Simulation summary

1. monoclinic hafnium oxide, sulfur–sulfur defect pair (S_O–S_O), charge +2, on the O site with 3 Hf at 2.04 to 2.14 Å, atom: S with 1 S at 2.07 Å and 5 Hf at 2.42 to 3.32 Å, part of the defect: HSE06 ΔSCF on r2SCAN geometries (remark: such values missed their lab check, which had only other elements) S 2p XPS chemical shift vs. S on the O site (q = 0) 2.53 eV
2. diamond-cubic germanium, sulfur–indium defect pair (S_Ge–In_Ge), at the measured lattice, charge +1, atom: S with 3 Ge at 2.46 to 2.47 Å and 1 In at 2.68 Å, part of the defect: r2SCAN ΔSCF (remark: such values missed their lab check, which had only other elements; one k-point can split like atoms by about 0.3 eV; less sure, as charge may have moved towards the hole) S 2p XPS chemical shift vs. S on the Ge site (q = 0) 0.82 eV, final-state component of the S 2p CLS (vs. S_Ge with q = 0) -0.03 eV
3. zinc-blende ZnS, sodium–chlorine defect pair (Na_Zn–Cl_S), charge 0, atom: S with 3 Zn at 2.28 Å and 1 Na at 2.56 Å, 2.6 Å from the defect: r2SCAN ΔSCF (remark: such values missed their lab check, which had only other elements) ΔBE(S 2p) vs. defect-free bulk -0.64 eV, initial-state term of ΔE_B(S 2p) (defective minus perfect crystal) -0.77 eV, core-hole screening component of the sulfur 2p XPS chemical shift vs. the defect-free crystal 0.13 eV
4. 2H-tungsten disulfide in No. 194, hydrogen–molybdenum defect pair (H_i–Mo_W), 2H polytype, at the measured lattice, charge -1, atom: S with 2 W at 2.39 to 2.41 Å and 1 Mo at 2.41 Å, 2.4 Å from the defect: r2SCAN ΔSCF (remark: such values missed their lab check, which had only other elements) ΔBE(S 2p) vs. defect-free bulk -0.62 eV, initial-state term of ΔE_B(S 2p) (defective minus perfect crystal) -0.54 eV, core-hole screening component of the sulfur 2p XPS chemical shift vs. the defect-free crystal -0.08 eV
5. 4H-silicon carbide in No. 186, fluorine–sulfur defect pair (F_i–S_C), 4H polytype, charge -1, on the C site with 4 Si at 1.88 to 1.90 Å, atom: S with 4 Si at 2.20 to 2.30 Å and 1 F at 2.32 Å, part of the defect: r2SCAN ΔSCF (remark: such values missed their lab check, which had only other elements) S 2p XPS chemical shift vs. S on the C site (q = +2) -1.97 eV, S 2p initial-state CLS vs. S_C (q = +2) -1.84 eV, final-state component of the S 2p CLS (vs. S_C with q = +2) -0.13 eV
6. carbon (C) in No. 227, sulfur–boron defect pair (S_C–B_C), charge -1, atom: S with 3 C at 1.73 to 1.75 Å and 1 B at 1.75 Å, part of the defect: PBEsol ΔSCF on r2SCAN geometries (remark: such values missed their lab check, which had only other elements; one k-point can split like atoms by about 0.3 eV) S 2p XPS chemical shift vs. S on the C site (q = +2) -6.58 eV
7. a-HfO2/1L-MoS2 heterostructure, S atom (bonded to 3 Mo at 2.35 to 2.36 Å; 3.2 Å from the defect's centre; 1.5 Å into the monolayer MoS2 from the other interface) at an S vacancy (charge 0; 1.5 Å into the monolayer MoS2 from the interface) in a stack: r2SCAN ΔSCF on HSE06+D3(BJ) geometries (remark: atoms' shifts narrowly missed their lab check; one small model of the interface) sulfur 2p binding-energy shift relative to the mean line inside defect-free monolayer MoS2 -0.14 eV